DFT results

[HISS] NiCu3 in Cmmm (remark: doubtful: it includes the strain energy of another functional's geometry): energy relative to the I4/mmm phase = 3.97 meV/atom